At the r2SCAN+U level, NiAlBO4 (#62) shows a V/N of 9 Å^3/atom.
According to DFT-r2SCAN, TiTa2VCr5 (#44) has an enthalpy of formation of 0.0 eV atom⁻¹.
According to DFT-r2SCAN, GeRuO3 (#164) (remark: the magnetic order is undecided) has a maximum local moment m_max of 0.52 μB, a net magnetization of 0.13 T, an abs(P(E_F)) of 26 % and a lowest energy among non-FM spin configurations, referenced to FM of 0.0 meV per magnetic atom.
According to DFT-r2SCAN, BaLaV2O6 (P4/mmm) (remark: the magnetic order is undecided) has a total magnetic moment per atom of 0.0 μB per atom.
According to r2SCAN+DMFT at 600 K, paramagnetic, nickelic oxide (#43) (double counting: following, bands: r2scan, kelvin: 600) has a maximum persistent local magnetic moment along one axis in the paramagnetic state (DMFT) of 0.96 μB.
At the DFT-HSE06 level, LuB3O6 (Ibam) shows a calculated energy band gap of 6.9 eV.
At the a test of r2SCAN+U+rVV10's magnetic order (no splitting calculated) level, Cu3(SeO3)2F2 (#12) (remark: not an altermagnet) shows a HSE06-calculated average altermagnetic (AM) splitting of opposite-spin bands of 0.000 eV.
According to DFT-r2SCAN, the Fe2CoCu(110) surface (#123) has an E_surf of 2.1 J/m2.
According to derived from DFT (r2SCAN), AlWO4 (#12) has an energy gap E_g of the r²SCAN calculation used as input to G₀W₀ of 1.39 eV.
According to r2SCAN+rVV10, SnSb2O7 (#14) has a V/N of 12 Å^3/atom.
According to DFT-r2SCAN, monoclinic gallium sesquioxide has a calculated energy band gap of 3.0 eV. As measured, it has a band gap of 4.9 eV (monoclinic).
According to DFT-r2SCAN, the FeIr5(151) surface (#65) has an E_surf of 2.7 J/m2.